Simulation summary

When a sheet of Mo2NbReS8 is calculated with PET-MAD-S 1.6 (machine-learned potential), the energy of mixing from MoReS4 and MoNbS4 as such sheets is -67.77 meV/atom.